First-principles data

We ran r2SCAN on Al$_{2}$Cu$_{3}$Pt$_{3}$ (space group Pmmm, #47) and found that its net spin moment is 0.00 Bohr magnetons per atom.
We ran r2SCAN on Cd$_{2}$Ni$_{6}$CN (space group P4/mmm, #123) and found that its net spin moment is 0.00 Bohr magnetons per atom.
When IrCuGe24Si32P6 (space group P1) is calculated with r2SCAN, the net spin moment is 0.00 Bohr magnetons per atom.
When ZnCu$_{2}$Ni (space group P4/mmm, #123) is calculated with OFR2, the net spin moment is 0.00 Bohr magnetons per atom.
When antifluorite dipotassium selenide (space group Fm-3m, #225) is calculated with r²SCAN+rVV10, the net spin moment is 0.00 Bohr magnetons per atom.
We ran HSEsol on Al$_{8}$Cu$_{4}$Ag$_{3}$RbTe$_{16}$ (space group I-4, #82) and found that its net spin moment is 0.00 Bohr magnetons per atom.
When Al$_{4}$Rh$_{3}$Fe (space group P4/mmm, #123) is calculated with r2SCAN (remark: the magnetic order is undecided), the net spin moment is 0.07 Bohr magnetons per atom.
We ran r2SCAN on GaRh$_{2}$Ge$_{2}$ (space group P-3m1, #164) and found that its net spin moment is 0.00 Bohr magnetons per atom.